First-principles data

In2ScYO6 (R3) by r2SCAN → distance to the next valence band 0.00 eV
K2PbIn2O6 (C2/m) by r2SCAN → hole mass (along b) 2.0 m_e, hole mass (at 3° from a) 5.2 m_e, hole mass (at 3° from the normal to the ab plane) 27 m_e
BaK6Br8 (Fm-3m) by r²SCAN+rVV10 → distance to the next valence band 0.00 eV
Sn2Pd2Ca (P4/nmm) by r2SCAN → resistivity times mean free path along worst axis 33.1 ×10⁻¹⁶ Ω m²
FePd6Au5 (Cmmm) by r2SCAN → states at the Fermi level per eV per atom of its element (Fe 3d) 0.62, states at the Fermi level per eV per atom of its element (Pd 4d) 0.35, states at the Fermi level per eV per atom of its element (Au 5d) 0.13
Ga5Ti3 (Cmcm) by r2SCAN → states at the Fermi level 0.45 per eV per atom
Bi2Ca5 (C2/c) by r²SCAN+rVV10 → volume 35.0 Å³/atom
FrO8 (Immm) by r²SCAN shifted to the HSE06 gap → refractive index at long wavelengths 1.99, electronic permittivity 3.96, refractive index at 589 nm 2.93, birefringence at long wavelengths 0.676, birefringence at 589 nm 2.197, onset of direct absorption at 1 per μm 1.97 eV
ZnRh3Mg2Y3 (Amm2) by r2SCAN → elastic constant (C44) 33.8 GPa, elastic constant (C55) 47.2 GPa, elastic constant (C66) 45.2 GPa
SnZrAu2 (I4/mmm) by r2SCAN → resistivity times mean free path along worst axis 13.7 ×10⁻¹⁶ Ω m²
Pt2RhY (P4/mmm) by r2SCAN → calculated band gap 0.00 eV
NbBaSbO6 (P-31c) by r2SCAN → shear modulus 38.1 GPa, Young's modulus 100 GPa, Poisson ratio 0.32, density 5.23 g/cm³, hydrostatic bulk modulus 81.7 GPa, universal anisotropy index 1.6
AuBaH2 (P2_1/c) by r2SCAN → energy above hull 15 meV/atom, cohesive energy 3.07 eV/atom, density 7.52 g/cm³, formation energy with spin-orbit coupling -0.535 eV/atom
Sr4BaTe5 (I4/mmm) by r²SCAN+rVV10 → field gradient Vzz (Ba) 3.09 ×10²¹ V/m², field gradient's asymmetry (Ba) 0.00, quadrupole coupling size (Ba) 17.7 MHz, highest NQR line (Ba) 8.83 MHz
Ta2V3Si (P63/mmc) by r2SCAN → nearest neighbours (V–V) 2.40 Å, nearest neighbours (V–Si) 2.54 Å, nearest neighbours (Ta–Si) 2.88 Å
V2In (I4/mmm) by r2SCAN → density 7.34 g/cm³
Al7Pd4Mg3 (C2/m) by r2SCAN → volume 17.0 Å³/atom
PuAg3Cl6 (R-3) by r²SCAN+U → field gradient Vzz (Cl) 4.09 ×10²¹ V/m², field gradient's asymmetry (Cl) 0.79, quadrupole coupling size (Cl) 8.08 MHz, highest NQR line (Cl) 4.44 MHz
Na2KSbCl6 (R3) by r²SCAN+rVV10 → mean electron effective mass 2.00 m_e
SrK2CsCl5 (Immm) by r²SCAN+rVV10 → volume 35.0 Å³/atom
IrSrAs2 (R-3m) by r2SCAN → colour CIELAB (L*) 67, colour CIELAB (a*) 2, colour CIELAB (b*) 3, colour CIELAB (C*) 3
WTaCe2N6 (P2_1/c) by r2SCAN → electrons per atom (filled shells, W 5d) 3.4, band centre from the Fermi level (filled shells, W 5d) -5.10 eV, electrons per atom (filled shells, N 2p) 4.0, band centre from the Fermi level (filled shells, N 2p) -3.76 eV
V2TiNa2Se6 (P-1) by r2SCAN → energy above hull 0.0 meV/atom, cohesive energy 4.05 eV/atom, density 4.56 g/cm³
TiCuKSe3 (P2_1/m) by r²SCAN shifted to the HSE06 gap → refractive index at 589 nm (at 15° from a) 2.80, refractive index at 589 nm (along b) 3.36, refractive index at 589 nm (at 37° from c) 3.54